DFT results

Ti2Ni3Bi3 (P21/m) was studied in r²SCAN+rVV10, where its density equals 9.53 g/cm3, its formation energy ΔEcp relative to the most competing phases equals 91 meV atom⁻¹, its atomisation energy per atom equals 4.25 eV/atom and its electronic density of states at the Fermi level N(EF) equals 0.44 per eV per atom. Within r²SCAN+rVV10, Na15Sn4IO18F2 (P2) is found to have a density of 4.36 g/cm3, a formation energy ΔEcp relative to the most competing phases of 44 meV atom⁻¹ and an atomisation energy per atom of 4.03 eV/atom. Co3Sn3As4 (C2/c) was studied in r²SCAN+rVV10, where its density equals 7.84 g/cm3, its formation energy ΔEcp relative to the most competing phases equals 45 meV atom⁻¹, its atomisation energy per atom equals 3.90 eV/atom and its electronic density of states at the Fermi level N(EF) equals 0.30 per eV per atom. barium cuprate (P4_2/mmc) was studied in r²SCAN+U, where its density equals 6.41 g/cm3 and its formation energy ΔEcp relative to the most competing phases equals 29 meV atom⁻¹. Within r²SCAN+rVV10, Pt2ScInTe5 (platinum scandium indium telluride) (C2/m) is found to have a density of 8.39 g/cm3, a formation energy ΔEcp relative to the most competing phases of 20 meV atom⁻¹, an atomisation energy per atom of 4.23 eV/atom and an electronic density of states at the Fermi level N(EF) of 0.19 per eV per atom. HfRu2Te6 (P21/c) was studied in r²SCAN+rVV10, where its density equals 8.35 g/cm3, its formation energy ΔEcp relative to the most competing phases equals 76 meV atom⁻¹, its atomisation energy per atom equals 4.43 eV/atom and its electronic density of states at the Fermi level N(EF) equals 0.03 per eV per atom. Within optB86b-vdW, MgZnScAlS5 (P2_1/m) is found to have a density of 2.92 g/cm3 and a formation energy ΔEcp relative to the most competing phases of 35 meV atom⁻¹. the U-Mn-Ir-Sn compound UMnIrSn (F-43m) (non-spin-polarized) was studied in r²SCAN, where its density equals 14.21 g/cm3, its atomisation energy per atom equals 4.70 eV/atom and its electronic density of states at the Fermi level N(EF) equals 1.343 per eV per atom. Within r²SCAN+rVV10, Sb4Se5S (P2_1/c) is found to have a density of 5.52 g/cm3, a formation energy ΔEcp relative to the most competing phases of 1 meV atom⁻¹ and an atomisation energy per atom of 3.07 eV/atom. Within r²SCAN+rVV10, Mg2Sc2Te5 (magnesium scandium telluride) (Cm) is found to have a density of 4.83 g/cm3, a formation energy ΔEcp relative to the most competing phases of 21 meV atom⁻¹ and an atomisation energy per atom of 3.97 eV/atom. Within r²SCAN+U, GaTi3O6 (gallium titanium oxide) (Pm) is found to have a density of 4.47 g/cm3, a formation energy ΔEcp relative to the most competing phases of 41 meV atom⁻¹ and an electronic density of states at the Fermi level N(EF) of 0.12 per eV per atom. Within r²SCAN, V2FeH6 (vanadium iron hydride) (I4/mmm) is found to have a density of 4.72 g/cm3, a formation energy ΔEcp relative to the most competing phases of 55 meV atom⁻¹, an atomisation energy per atom of 3.25 eV/atom and an electronic density of states at the Fermi level N(EF) of 0.36 per eV per atom.